Compound	Space group	Case	Functional	Remark	Substitution energy [eV]
Ta2Ru5As	Pbam, orthorhombic	Nb atom occupying a Ta lattice site (Nb_Ta), 1-in-8 replacement	LDA	doubtful: it includes the strain energy of another functional's geometry	0.28
Cu2ZnSiS2Se2	Fmm2, orthorhombic	Ga atom occupying a Si lattice site (Ga_Si), 1-in-4 replacement	optB86b-vdW	doubtful: it includes the strain energy of another functional's geometry	-0.19
SrRu2O6	P-31m, trigonal	N atom occupying an O lattice site (N_O), 1-in-18 replacement	r2SCAN	-	2.88
HgAl2SeTe3	P1, triclinic	S atom occupying a Se lattice site (S_Se), 1-in-5 replacement	r2SCAN+rVV10	doubtful: it includes the strain energy of another functional's geometry	-0.32